crystal, case, method, remark, IP [eV]
Hf3S3Se2Te, sheet, HSE06, doubtful, 6.01